Simulation summary

a free-standing (101) slab of polar orthorhombic (Pca21) ZrO2 with 8 cation layers (polar axis c, in-plane lattice relaxed, with areas as cut, with 1 × (OH⁻ added on the positive face and H⁺ added on the negative face) per 37 Å² cell) was studied in r²SCAN+rVV10 (remark: not checked against measurements), where its average bond distance in metal layer 7 counting from the positively polarised surface equals 2.130 Å and its average bond distance in metal layer 8 counting from the positively polarised surface equals 2.076 Å. an m-HfO2 (-101) slab in vacuum (P21/c, 16 cation layers) (without adsorbed species) was studied in r²SCAN+rVV10 (remark: not checked against measurements), where its avg. bond length (cation layer no. 7 from the surface, top/bottom avg.) equals 2.125 Å and its avg. bond length (cation layer no. 8 from the surface, top/bottom avg.) equals 2.125 Å. Within r²SCAN+rVV10, a free-standing (101) slab of polar orthorhombic (Pca21) Hf0.5Zr0.5O2 with 7 cation layers (c-axis polarization, alternating hafnium and zirconium planes, uncovered surfaces) (remark: not checked against measurements) is found to have an average bond distance in metal layer 7 counting from the positively polarised surface of 2.060 Å.